Simulation summary

- Y2SiSe(11-20) surface (R-3m, #166), 12.1 Å thick film: mBEEF WF 3.82 eV
- Hf2N(11-20) surface (P-3m1, #164), 14.4 Å thick film: optB86b-vdW WF 3.35 eV